diamond cubic Si, Ir substitutional (Ir_Si), zero net charge, N↑ − N↓ = 1; DFT-PBEsol (remark: rough, as its electronic state depends on the k-points); on-site force constant of Ir along the softest direction 17.5 eV/Å²; intermediate principal on-site spring constant k_mid of iridium 17.5 eV/Å²; maximum principal value of the onsite force-constant tensor Φ_ii of the iridium atom 19.6 eV/Å²
HfZrO4 (Pc), interstitial H, polar orthorhombic phase, Hf and Zr in alternate (001) planes, charge 0, spin 1/2, about C1 symmetry, nucleus: Zr with 7 O at 2.03 to 2.29 Å, 3.55 Å from the atom with the most spin; DD-PBE0 on HSE06 geometries (remark: this charge is never the stable one); net spin within the atom's Voronoi cell 0.008 electrons
pristine surface of amorphous InGaZnO₄, N atom (in C6H18N3Ti; bonded to 2 C and Ti, and to Zn of the surface; one of 2 alike) of reacted Ti(NMe2)4 (split into C6H18N3Ti (on O and Zn) and C2H6N (on Ga)), surface coverage 0.86 nm⁻²; r2SCAN+rVV10 (remark: one small patch, and a learned potential made the glass; other products may be lower); N–C bond length 1.48 angstrom; N–Ti bond length 2.03 angstrom; length of the N-Zn bond to the substrate 2.07 angstrom; perpendicular height above the outermost heavy atom of the adsorbate-free substrate 0.5 angstrom
Σ3 (110) twist grain boundary in diamond-cubic C; DFT-HSE06 (remark: from thin grains and few k-points, so it can be tenths of an eV off); calculated bandgap 5.56 eV; highest occupied level relative to the bulk VBM -0.12 eV; E_LUL − E_CBM,bulk 0.07 eV
BH on Cl-precovered Mo(110) (8.9 Cl/nm²), A = 1.12 nm²; optB88-vdW//rev-vdW-DF2 (remark: the same calculation in rev-vdW-DF2 missed its lab check on clean surfaces); formation energy (reference species: BH₃(g), H₂(g)) -0.83 eV; change in adsorption energy relative to the clean surface (positive = weaker binding) 0.68 eV
polar orthorhombic (Pca21) Hf0.5Zr0.5O2 with Y on 6.25% of the cation sites, compensating vacancies on 1.56% of the O sites and uncompensated vacancies on 3.12% of the O sites, stress-free, one quasi-random Hf15Zr15Y2O61 cell; DFT (LDA) (remark: not checked against measurements); a 5.206 angstrom; b-axis length 5.009 angstrom; lattice constant c 5.026 angstrom
anatase TiO₂, Ti-site vacancy (V_Ti), lowest-energy configuration for each charge state; DFT-r2SCAN (remark: a doubtful state; the supercell may bias an open shell's anisotropy; not checked against measurements); lowest eigenvalue of the elastic dipole tensor in charge state 0 (positive for lattice expansion) 5.3 eV; intermediate principal elastic dipole component, charge 0 (sign convention: positive = expansive) 7.4 eV; largest principal value of the elastic dipole tensor in charge state 0 (positive for lattice expansion) 8.8 eV
amorphous SiO2 with 4.1 OH per nm², reaction O-[C8H11O2Si]* + HfCp(NMe2)3 → O-Hf(C5H5)(NMe2)2* + [C8H11O2Si]NMe2 (HfCp(NMe2)3 = (cyclopentadienyl)tris(dimethylamido)hafnium) at a full inhibitor layer of trimethoxy(phenyl)silane (bound by SiPh(OMe)3 + H* → SiC8H11O2* + CH4O; 2.1 per nm²), less one molecule per cell,, 1.45 nm² cell; r2SCAN+rVV10 (remark: not checked against measurements; one patch of a glass that a learned potential made; the reference layer relaxed to a lower form; the slab has a lower form); E(adsorbed products) − E(separated reactants) -0.03 eV; ΔE_rxn (separated reactants → separated products) 0.05 eV
the reaction Al(C2H5)3Cl* + Rh(PF3)2* → Al(C2H5)2Cl* + Rh(C2H5)(PF3)2* on Al/Rh-terminated RhAl(110); RPBE//rev-vdW-DF2 (remark: only an estimate, as no saddle converged; further bonds break past the saddle); E_act vs. separately adsorbed reactants 1.20 eV
product complex for WF₆ + HOSiH₂OSiH₂OH → W(OSiH₂OSiH₂OH)F₅ + HF in the gas phase, singlet; second reactant: a molecular model of a pair of neighbouring silanols; surface modeled: silica; ωB97X-D3(BJ); molar entropy at 298 K and 1 bar referenced to the isolated reactants -154.7 J/(mol K); Σq_Hirshfeld (atoms of reactant 1) -0.16 e
wet-etch step in which HF in water breaks the B-N bond of the SiBN cluster model B(OH)₂-NHSiH₃, associative pathway, 3 additional explicit waters, etchant concentration 1 mol/L; ωB97M-V/SMD//B3LYP-D4 (remark: this method missed its lab check); ΔG_PC relative to isolated reactants (T = 25 °C) -3.6 kJ mol⁻¹
LiMg₂Ga (Fm-3m, cubic); r2SCAN + Boltzmann transport with electron-phonon scattering (remark: this method missed its lab check on Hall coefficients for a constant mean free path); weak-field ordinary Hall coefficient at 295 K 7.99 ×10⁻¹⁰ m³/C; Hall mobility limited by electron-phonon scattering at T = 295 K 31 cm²/Vs